{"formula": "trigonal CaMg₂Sb₂", "sg": "P3̄m1", "xc": "HSE06", "calculated smallest direct gap [eV]": 2.032}